Computed values

According to DFT (r2SCAN), TiRh2Sn (Immm) has a θ_D^el of 375.1 K.
According to DFT-PBEsol, BeZn4S5 (I-4m2) has a θ_D^el of 396.1 K.
At the PET-OMat-S (machine-learned potential) level, AgSbS3 (C2/m) shows a θ_D^el of 186.9 K.
At the DFT-PBEsol level, HfNb3C2N2 (Cm) shows a θ_D^el of 597.6 K.
According to PET-MAD-S 1.6 (machine-learned potential), La3PS2 (C2/m) has a θ_D^el of 317.1 K.
According to PET-OMat-S (machine-learned potential), CuNiAl12 (R-3) has a θ_D^el of 382.4 K.
At the PET-OMat-S (machine-learned potential) level, La4Zr3ScBi2Sb2 (C2) shows a θ_D^el of 213.3 K.
According to DFT-PBEsol, CaAg2Ga (R-3m) has a θ_D^el of 230.0 K.